optB88-vdW on rev-vdW-DF2 geometries run on unmodified copper (111), ordered monolayer of the carboxylic acid C9H18O2 (R-COOH → RCOO* + ½ H2, R = octyl), coverage 5.21 molecules nm⁻², 2 per surface cell (remark: not checked against measurements) finished: reaction energy per molecule relative to the uncoated surface and gas-phase molecules (negative = favorable) = -1.58 eV
r2SCAN+rVV10 on rev-vdW-DF2 geometries run on hydroxylated α-Al2O3(0001) (15.3 bridging OH/nm²), ordered monolayer of the silanetriol C18H40O3Si (O-H* + R-Si(OH)3 → O-Si(OH)2R* + H2O, R = octadecyl), coverage 3.41 molecules nm⁻², 2 per surface cell (remark: not checked against measurements; the silanes aren't cross-linked) finished: reaction energy per molecule relative to the uncoated surface and gas-phase molecules (negative = favorable) = -1.83 eV
r2SCAN+rVV10 on rev-vdW-DF2 geometries run on clean monoclinic HfO2(001), ordered monolayer of the thiol C12H26S (R-SH → RS* + H*, R = dodecyl, H* on a surface anion), coverage 2.53 molecules nm⁻², 2 per surface cell (remark: not checked against measurements; includes a rearrangement of the surface) finished: reaction energy per molecule relative to the uncoated surface and gas-phase molecules (negative = favorable) = -2.73 eV